c-Si, C interstitial neighboring a S substitutional, net spin 1 μB at charge +1 and 0 μB at charge 0 by DFT (r2SCAN) (remark: the same atoms are lower as another defect; one charge would lose its carrier to a band) => mass-weighted displacement ΔQ between the charge states (+1/0) 0.86 amu^½ Å, largest displacement of an atom between the charge states (+1/0) 0.07 Å
β-Ga$_2$O$_3$ (space group #12), C-on-O substitution, on the O site with 4 Ga neighbours at a mean 2.01 Å, net spin 1 μB at charge -1 and 0 μB at charge -2, in a metastable form at charge -1 by DFT (r2SCAN) => mass-weighted displacement ΔQ between the charge states (-1/-2) 2.15 amu^½ Å, largest displacement of an atom between the charge states (-1/-2) 0.12 Å
4H-SiC (space group #186), Be-on-C substitution, on the quasi-cubic site of C, net spin 2 μB at charge +2 and 3 μB at charge +1, in a metastable form at charge +2 by HISS (remark: it has rearranged away from the named sites; one charge is never the lowest (negative U)) => mass-weighted displacement ΔQ between the charge states (+2/+1) 6.00 amu^½ Å, largest displacement of an atom between the charge states (+2/+1) 1.80 Å
monoclinic HfO$_2$, La-on-Hf substitution, net spin 1 μB at charge 0 and 0 μB at charge -1 by hybrid DFT (HSE06) => mass-weighted displacement ΔQ between the charge states (0/-1) 3.59 amu^½ Å, largest displacement of an atom between the charge states (0/-1) 0.24 Å
α-Al2O3 (space group R-3c), Ca on Al's site, net spin 1 μB at charge 0 and 0 μB at charge -1 by DFT (r2SCAN) => mass-weighted displacement ΔQ between the charge states (0/-1) 1.05 amu^½ Å, largest displacement of an atom between the charge states (0/-1) 0.09 Å
zinc-blende SiGe, Mn-on-Si substitution, an ordered alloy, net spin 4 μB at charge -1 and 5 μB at charge -2 by DFT (r2SCAN) => mass-weighted displacement ΔQ between the charge states (-1/-2) 1.76 amu^½ Å, largest displacement of an atom between the charge states (-1/-2) 0.07 Å
alpha-quartz SiO$_2$, H interstitial neighboring a H interstitial, net spin 1 μB at charge -1 and 0 μB at charge -2 by DFT (r2SCAN) (remark: one charge is never the lowest (negative U); the pair isn't bound at some charges) => mass-weighted displacement ΔQ between the charge states (-1/-2) 4.78 amu^½ Å, largest displacement of an atom between the charge states (-1/-2) 0.81 Å
wurtzite GaN, H interstitial neighboring a Sc-on-Ga substitution, net spin 1 μB at charge 0 and 0 μB at charge -1 by DFT (r2SCAN) (remark: one charge is never the lowest (negative U); the pair isn't bound at some charges) => mass-weighted displacement ΔQ between the charge states (0/-1) 1.90 amu^½ Å, largest displacement of an atom between the charge states (0/-1) 0.22 Å
β-Si$_3$N$_4$, Ge-on-N substitution, on the N site with 3 Si neighbours at a mean 1.73 Å, net spin 0 μB at charge +1 and 1 μB at charge 0 by DD-r²SCAN (remark: one charge is never the lowest (negative U)) => mass-weighted displacement ΔQ between the charge states (+1/0) 3.85 amu^½ Å, largest displacement of an atom between the charge states (+1/0) 0.41 Å
Ge-I, Mn substitutional, net spin 4 μB at charge -1 and 5 μB at charge -2 by DD-r²SCAN => mass-weighted displacement ΔQ between the charge states (-1/-2) 1.94 amu^½ Å, largest displacement of an atom between the charge states (-1/-2) 0.07 Å
monoclinic InGaZnO$_4$ (space group #10), Tc-on-Ga substitution, with its cations ordered, net spin 2 μB at charge +2 and 3 μB at charge +1 by HISS => mass-weighted displacement ΔQ between the charge states (+2/+1) 2.89 amu^½ Å, largest displacement of an atom between the charge states (+2/+1) 0.19 Å
wurtzite AlN (space group P63mc), Ge on Al's site, net spin 0 μB at charge +1 and 1 μB at charge 0 by HISS (remark: one charge is never the lowest (negative U)) => mass-weighted displacement ΔQ between the charge states (+1/0) 2.42 amu^½ Å, largest displacement of an atom between the charge states (+1/0) 0.21 Å
monoclinic HfZrO$_4$ (space group #7), Mn-on-Hf substitution, net spin 4 μB at charge -1 and 5 μB at charge -2 by hybrid DFT (HSE06) => mass-weighted displacement ΔQ between the charge states (-1/-2) 2.79 amu^½ Å, largest displacement of an atom between the charge states (-1/-2) 0.21 Å
sinoite (Si$_2$N$_2$O), Si vacancy, net spin 1 μB at charge -1 and 0 μB at charge -2, in a metastable form at charge -2 by DD-r²SCAN (remark: one charge is never the lowest (negative U)) => mass-weighted displacement ΔQ between the charge states (-1/-2) 1.32 amu^½ Å, largest displacement of an atom between the charge states (-1/-2) 0.13 Å
bixbyite In$_2$O$_3$ (space group #206), interstitial O, net spin 1 μB at charge +1 and 0 μB at charge 0 by hybrid DFT (HSE06) => mass-weighted displacement ΔQ between the charge states (+1/0) 2.94 amu^½ Å, largest displacement of an atom between the charge states (+1/0) 0.27 Å
C vacancy near the interface of SiO2 on 4H-SiC(11-20), 2.2 Å into the 4H-SiC from interface 2, at a site bonded to 4 Si by hybrid DFT (HSE06) (remark: one site in one model; one charge is only metastable; the defect moves or rebonds away from this site; this method missed its lab check; includes rebonding) => mass-weighted displacement ΔQ between the charge states (0/-2) 14.6 amu^½ Å